Relaxed structures from a DFT study of Cu substituting for Al at the coincidence interface of Al3Sc(111) with N-terminated wurtzite AlN(000-1)

They can include metastable forms and reference structures, such as a clean host or a free molecule. Learned potentials proposed many of the starting structures, and made any amorphous part.

A slab (Al132CuN52Sc27, net moment 6.4 μB), relaxed in r2SCAN with the first 42 atoms held:
212
Lattice="11.5584 0 0 -5.7792 10.0099 0 0 0 37.7" pbc="T T F"
N 8.093 0.797 13.529
N -0.288 1.554 13.53
Al 9.463 2.091 13.466
N 9.018 3.924 13.533
N 5.02 0.044 13.587
N 2.839 2.342 13.647
N 5.932 3.157 13.574
N 0.586 4.606 13.583
N 3.678 5.422 13.57
N 6.767 6.238 13.65
N -1.651 6.96 13.588
N 1.432 7.695 13.643
N 4.521 8.515 13.576
N -3.883 9.276 13.588
Al 3.24 0.523 14.183
Al 6.345 1.363 14.18
Al 1.031 2.829 14.208
Al 4.173 3.673 14.19
Al 7.252 4.425 14.202
Al -1.172 5.153 14.186
Al 1.919 5.875 14.188
Al 4.947 6.727 14.184
Al -3.413 7.491 14.183
Al -0.34 8.261 14.179
Al 2.761 9.023 14.195
Al 5.872 9.765 14.184
Al -2.12 7.066 16.731
Al -3.563 9.593 16.725
Al -0.656 9.577 16.728
Al 6.552 2.018 16.8
Al 0.74 2.106 16.828
Sc 3.612 2.074 16.824
Al 5.075 4.538 16.765
Al 7.989 4.525 16.83
Al -0.712 4.599 16.801
Al 2.209 4.629 16.763
Sc 6.587 7.032 16.822
Sc 0.801 7.121 16.827
Al 3.72 7.064 16.758
Al 2.271 9.589 16.826
Al 5.16 9.605 16.795
Sc 9.444 2.069 16.915
N 3.24 0.55 6.542
N 4.124 3.631 6.534
N 1.892 5.927 6.54
N 5.008 6.716 6.501
N -3.433 7.481 6.542
N -0.328 8.248 6.52
N 6.351 1.312 6.554
N 0.997 2.846 6.59
N 7.237 4.399 6.554
N -1.214 5.17 6.567
N 2.786 9.017 6.56
N 5.895 9.795 6.615
Al 5.07 0.015 6.836
N 9.461 2.089 6.814
Al 0.519 4.604 6.85
Al -1.601 6.952 6.843
Al 4.616 8.488 6.845
Al 8.087 0.833 6.874
Al -0.296 1.562 6.859
Al 2.733 2.362 6.863
Al 5.918 3.053 6.857
Al 9.06 3.909 6.875
Al 3.72 5.473 6.853
Al 6.728 6.217 6.851
Al 1.393 7.744 6.859
Al -3.929 9.295 6.878
N 4.981 0.037 8.81
Al 9.452 2.083 8.833
N 2.842 2.328 8.798
N 5.895 3.166 8.797
N 0.59 4.684 8.816
N 3.657 5.402 8.8
N 6.806 6.215 8.793
N -1.682 6.985 8.815
N 1.465 7.715 8.797
N 4.523 8.494 8.816
N -3.842 9.263 8.815
N 8.104 0.756 8.889
N 8.976 3.917 8.889
N -0.308 1.581 8.966
Al 6.318 1.326 9.183
Al 1.042 2.874 9.186
Al -1.202 5.192 9.194
Al 5 6.709 9.203
Al -0.334 8.254 9.205
Al 5.893 9.766 9.172
Al 3.244 0.541 9.296
Al 4.125 3.629 9.287
Al 7.218 4.434 9.29
Al 1.899 5.936 9.291
Al -3.424 7.479 9.295
Al 2.779 8.988 9.296
N 6.309 1.343 11.149
N 3.227 0.55 11.218
N 1.07 2.87 11.162
N 4.128 3.632 11.204
N 7.208 4.443 11.202
N -1.182 5.19 11.159
N 1.904 5.939 11.21
N 5.007 6.704 11.169
N -3.436 7.475 11.218
N -0.317 8.253 11.18
N 2.762 8.981 11.209
N 5.908 9.738 11.151
Al 8.073 0.78 11.543
Al -0.274 1.557 11.459
N 9.448 2.096 11.456
Al 5.015 0.04 11.64
Al 9.009 3.947 11.551
Al 0.578 4.636 11.643
Al -1.644 6.965 11.642
Al 4.556 8.501 11.639
Al 2.809 2.349 11.678
Al 5.908 3.13 11.657
Al 3.682 5.429 11.652
Al 6.768 6.224 11.681
Al 1.436 7.714 11.678
Al -3.891 9.273 11.657
Al 5.12 7.924 19.148
Sc 0.805 0.43 19.222
Al 3.676 0.388 19.17
Sc 6.567 0.368 19.22
Al 9.471 0.385 19.202
Al -0.661 2.932 19.205
Al 2.207 2.933 19.171
Al 5.118 2.894 19.154
Al 7.976 2.896 19.205
Sc -2.147 5.418 19.223
Al 0.767 5.409 19.152
Sc 3.669 5.409 19.222
Al 6.543 5.381 19.172
Al -3.547 7.926 19.171
Al -0.682 7.912 19.169
Al 2.255 7.909 19.17
Al -0.653 1.237 21.57
Al 2.225 1.242 21.561
Al 5.112 1.232 21.556
Al 8.004 1.232 21.566
Al -2.115 3.746 21.57
Al 3.665 3.742 21.558
Sc 6.55 3.732 21.556
Sc 0.78 3.753 21.554
Al -3.561 6.241 21.558
Al -0.668 6.246 21.552
Al 2.234 6.242 21.554
Al 5.116 6.239 21.555
Sc -2.105 8.743 21.558
Al 0.784 8.742 21.553
Sc 3.678 8.741 21.551
Al -4.993 8.75 21.557
Al 0.777 2.069 23.923
Sc 3.663 2.072 23.93
Al 6.559 2.073 23.936
Sc 9.45 2.075 23.94
Al -0.663 4.575 23.941
Al 2.225 4.579 23.922
Al 5.107 4.574 23.907
Al 8.002 4.571 23.925
Al -2.108 7.071 23.923
Sc 0.788 7.08 23.904
Al 3.679 7.07 23.906
Sc 6.563 7.075 23.926
Al -3.558 9.582 23.912
Al -0.667 9.576 23.93
Al 2.23 9.583 23.926
Al 5.119 9.583 23.922
Al 2.254 7.912 26.25
Sc 0.777 0.409 26.283
Al 3.664 0.372 26.29
Sc 6.568 0.402 26.269
Al 9.459 0.423 26.318
Al -0.676 2.905 26.331
Al 2.221 2.905 26.306
Al 5.123 2.916 26.29
Al 8.001 2.909 26.334
Sc -2.123 5.399 26.271
Al 0.775 5.441 26.311
Sc 3.678 5.406 26.273
Al 6.546 5.363 26.267
Al -3.526 7.933 26.28
Al -0.678 7.886 26.291
Al 5.131 7.909 26.298
Cu -0.474 6.324 28.416
Al 5.002 1.285 28.506
Al 7.871 6.285 28.485
Al 0.774 8.558 28.482
Sc 0.799 3.763 28.638
Sc 3.646 8.75 28.636
Al 2.185 1.212 28.709
Al 8.109 1.31 28.697
Al 3.674 3.773 28.695
Al 2.236 6.234 28.651
Al 5.08 6.219 28.685
Al -4.985 8.766 28.658
Al -0.673 1.247 28.807
Al -2.06 3.711 28.759
Sc 6.548 3.726 28.776
Sc -2.072 8.709 28.819
Al -1.98 5.97 30.38
Al 6.37 0.231 30.494
Sc 6.698 6.981 30.943
Sc 0.712 7.069 30.911
Al 5.222 9.49 30.942
Sc 3.831 1.985 30.968
Al 3.72 7.038 31.008
Al 0.819 1.983 31.096
Al 2.317 4.613 31.092
Al 4.974 4.663 31.112
Al -3.707 9.653 31.137
Al -0.294 4.309 31.424
